Computed values

| Compound | Space group | System | Theory | Remark | Result |
|---|---|---|---|---|---|
| orthorhombic RuC$_4$O$_4$ | Ibam | missing carbon atom ($\mathrm{V_{C}}$), 8j site at (0.26, 0.94, 0) | r²SCAN+rVV10 with HSE06 band edges | - | (0/-1) acceptor level above the valence band 1.17 eV; (0/-1) acceptor level below the conduction band 1.94 eV; (-1/-2) double acceptor level above the valence band 1.94 eV; (-1/-2) double acceptor level below the conduction band 1.17 eV |
| GaN | - | scandium-hydrogen pair ($\mathrm{Sc_{Ga}}$–$\mathrm{H_{i}}$) | HSE06 | - | metastable (0/-1) acceptor level above the valence band 1.59 eV; metastable (0/-1) acceptor level below the conduction band 1.61 eV |
| Al2O3 | - | Zn migration by the interstitial mechanism, θ-phase, charge +2 | r2SCAN | this method missed its lab check | diffusion barrier along [0 1 0] 0.88 eV |
| dolomite CaMgC$_2$O$_6$ | - | fluorine on the oxygen site ($\mathrm{F_{O}}$) | r²SCAN with HSE06 band edges | - | 0–0 transition energy for hole capture starting from charge state 0 3.84 eV; relaxation energy for hole capture in charge state 0 2.68 eV; mean phonon energy ħω for hole capture at q = 0 70 meV; Huang–Rhys factor S (lower bound, hole capture, q = 0) 38.3; classical activation energy for non-radiative capture of a hole by the defect with charge 0 0.13 eV; peak photon energy emitted if hole capture by the 0 charge state is radiative 1.17 eV |
| YbMo2Al4 | I4/mmm | (101) surface, ending in half a plane of Yb over Mo | r2SCAN | - | μ$_{loc}$ (topmost Yb atoms) 0.00 μ_B |
| orthorhombic As$_2$Se$_3$(101) slab | Pnma | terminated by Se over Se, from the bulk band edges | HSE06 | - | electron affinity 4.62 eV |
| Cd2P6O17 | P21/c | Cl on O's site, site 4e at 0.45 0.64 0.58 | HSE06 | By its imaginary polar vibration the perfect crystal would distort at 0 K, and these numbers are for the undistorted form | (+1/-1) transition level above the valence band 3.93 eV; (+1/-1) transition level below the conduction band 2.52 eV |
| triclinic Hg$_2$BiKBr$_8$ | P$\bar{1}$ | - | r²SCAN+rVV10 | - | energy above the convex hull 49 meV per atom; cohesive energy per atom 2.24 eV per atom; calculated density 5.27 g/cm3; energy of formation including the spin-orbit interaction -0.806 eV per atom |
| tetragonal Zn$_2$YLaAs$_2$O$_2$ | P4mm | missing oxygen atom ($\mathrm{V_{O}}$), at the allowed chemical potentials that minimize its formation energy | r²SCAN with HSE06 band edges | further charges may be stable | defect formation energy E^f for a mid-gap Fermi level 1.58 eV |
| orthorhombic ordered W$_{0.5}$Mo$_{0.5}$S$_2$ | Cmm2 | self-trapped hole | r²SCAN+rVV10 | no self-trapped carrier was found | trapping energy 0.00 eV |
| monoclinic Ga$_2$Ca$_3$P$_4$ | C2/c | magnesium on the gallium site ($\mathrm{Mg_{Ga}}$), at the allowed chemical potentials that minimize its formation energy | r²SCAN with HSE06 band edges | - | defect formation energy at the valence band maximum (q = +1) 1.69 eV; defect formation energy at the valence band maximum (q = 0) 0.93 eV; defect formation energy at the valence band maximum (q = -1) 0.94 eV |
| Rh3Te2 | Cmcm | (110) surface, ending in half a plane of Te over Te | r2SCAN | - | electron work function 4.67 eV |
| hexagonal CuGdO$_2$(10$\bar{1}$1) slab | P6$_3$/mmc | terminated by half a layer of Gd over O, from the bulk band edges | r2SCAN | - | VBM depth below vacuum 3.48 eV |
| monoclinic ZrO2 | P21/c | Sc on Zr's site next to Y on Zr's site | HSE06 | the host may rearrange around Sc_Zr–Y_Zr(0) | total magnetic moment in charge state 0 0 μ_B |
| rhombohedral Bi$_3$LuO$_6$ | R$\bar{3}$ | oxygen interstitial ($\mathrm{O_{i}}$) | r²SCAN with HSE06 band edges | further charges may be stable | (0/-2) transition level above the valence band 1.17 eV; (0/-2) transition level below the conduction band 2.29 eV |
| Al2Te5 | C2/m | neutral Al vacancy, Al-rich | r²SCAN+rVV10 | - | ΔE$_f$ 2.69 eV |